DFT results

[PBEsol] monoclinic Cu2ZnSiO4 (C2/m, No. 12): electron band mass = 0.52 mₑ
[SCAN] Cd4TeSe3 (P-43m): electron band mass = 0.08 mₑ
[PBEsol] rhombohedral Be3ZnS3Te (R3m, No. 160): electron band mass = 0.35 mₑ
[r2SCAN] tetragonal AuCu2PS4 (I-42m, No. 121): electron band mass = 0.19 mₑ